Computed values

We ran GGA-PBEsol on a (110)-oriented surface of magnesium carbide MgC2 [P42/mnm] (11.1-Å-thick slab) and found that its calculated energy band gap is 2.28 eV. When the (11-20) surface of PbSnPo2 [R-3m] (4.6 Å film) is calculated with HSE, the calculated energy band gap is 0.98 eV. We ran HSE on the yttrium iron germanide YFeGe2 [R-3m] (remark: not the ground state) and found that its calculated energy band gap is 0.00 eV. When the hafnium tantalum niobium nitride Hf4Ta3NbN4 [I4mm] is calculated with HSE, the calculated energy band gap is 0.00 eV.